the reactant complex of the gas-phase ligand exchange AlCl3 + SiH(CH3)3 → AlHCl2 + SiCl(CH3)3 (singlet) was studied in ωB97X-D3(BJ), where its r(Si–Cl) for the bond made in the reaction equals 3.64 angstrom and its Si-Cl Mayer bond order (bond formed by the reaction) equals 0.03. Mg/Si co-substituted wurtzite AlN with cation-site fractions of 8.33% Mg and 8.33% Si ((0001) film at -3% biaxial strain, one quasi-random Al40Mg4Si4N48 cell) was studied in r2SCAN+rVV10 (remark: not checked against measurements), where its basal-plane static dielectric constant at fixed strain equals 7.51 and its static dielectric constant along c at fixed strain equals 8.84. Within ωB97M-V//PBE0-D3(BJ), the gas-phase reaction PdMe2(cod) → PdMe(cod) + Me (cod: 1,5-cyclooctadiene) (remark: not checked against measurements) is found to have a BDE_298 of 235.1 kJ/mol, a G(products) − G(reactants) at 298 K and 1 bar of 182 kJ/mol, a G(products) − G(reactants) at 500 K and 1 bar of 145 kJ/mol and a G(products) − G(reactants) at 700 K and 1 bar of 110 kJ/mol. Interstitial W in rutile TiO₂ in P4₂/mnm was studied in DD-RSH-CAM (remark: the guest may have taken a host atom's site; this charge state isn't settled), where its shortest W–O bond length, q = +6 equals 1.77 angstrom and its shortest W–O bond length, q = +4 equals 1.84 angstrom. N on O's site in amorphous In-Ga-Zn oxide (In:Ga:Zn = 5:1:6) (at an O site originally bonded to Zn at 2.02 Å, In at 2.14 Å, Zn at 2.24 Å, In at 2.36 Å) was studied in DD-PBE0 (remark: a learned potential made the glass; not checked against measurements, and a related check on crystals missed; a single hole may be bound too weakly; one site in one model), where its effective correlation energy U equals -0.52 eV. An O atom (bonded to 1 Ga and 2 Zn; 2.89 Å from the defect) at an O vacancy holding one H (charge -1; as H on metal; the missing O was bonded to 1 Ga and 3 Zn; nearest metals Ga at 1.8 Å, Zn at 1.9 Å, Zn at 2.2 Å, Zn at 2.6 Å and Zn at 3.3 Å) in amorphous In-Ga-Zn-O (In:Ga:Zn = 1:3:6) was studied in LAK on r2SCAN geometries (remark: such values missed their lab check; a learned potential made the glass; metals trap two of the electrons, and in HSE06 such forms are almost never as stable as charge +1), where its ¹⁷O C_Q equals 5.29 MHz. the gas-phase dissociation IrCp(CO)(NH3)⁻ (in loosely held pieces) → IrCp(CO)⁻ + NH3 was studied in ωB97M-V//ωB97X-D3(BJ) (remark: not checked against measurements), where its dissociation energy at 0 K equals 0.32 eV. The reaction Cl* + MoO2Cl2 → MoO2Cl3* (bound by one of its O in the place of that Cl) on Si(100)-(2×1):Cl with one Cl per dimer atom (1.18 nm² cell) was studied in optB88-vdW//r2SCAN+rVV10 (remark: r2SCAN+rVV10 missed its lab check on barriers), where its reaction barrier from the adsorbed state equals 0.49 eV and its transition-state energy relative to the separated reactants equals 0.10 eV. V_O near the interface of an amorphous Al₂O₃ layer on bixbyite In₂O₃(001) (2.4 Å into the bixbyite In2O3 from interface 1, total charge +1, reaction: H in the O vacancy → the vacancy + H on a nearby anion) was studied in HSE06 + transition-state theory with a kT/h prefactor (remark: one path at one site in one model; the products have a lower arrangement; not checked against measurements), where its log10(k_reverse [s⁻¹]) at 125 °C, incl. ZPE equals 4.9 and its log10(k_reverse [s⁻¹]) at 400 °C, incl. ZPE equals 8.4. Within ωB97M-V//ωB97X-D3(BJ), gaseous MoCl4(OH)⁻ (anion of: tetrachloro(hydroxo)molybdenum) is found to have a ground-state spin multiplicity (2S + 1) of 3. An O atom (bonded to 1 In, 1 Ga and 2 Zn; 3.22 Å from the defect) at interstitial H (charge -1; as H on metal; nearest metals Zn at 1.7 Å, Zn at 1.7 Å, Zn at 2.4 Å, Zn at 2.5 Å and Zn at 3.0 Å) in melt-quenched amorphous InGaZnO₄ (quench rate 270 K/ps) was studied in HSE06 on r2SCAN geometries (remark: such values missed their lab check; a learned potential made the glass; usually not the lowest form at this charge; the sign means little, as η is near 1), where its ¹⁷O C_Q equals 3.37 MHz. Within r2SCAN+rVV10, the reaction N-H* + Ru(cymene)(chd) → N-Ru(chd)(cymene·H)* (Ru(cymene)(chd) = (1,3-cyclohexadiene)(p-cymene)ruthenium) on AlN(0001) fully covered by NH₂ and NH₃ in a 3:1 ratio, one per top Al site (1.00 nm² cell) (remark: the path runs on past a lower product; the polar slab has an unscreened field) is found to have a H-C distance of the bond formed in the reaction, in the product geometry of 1.10 angstrom and a Ru-N distance of the bond formed in the reaction, in the product geometry of 2.02 angstrom.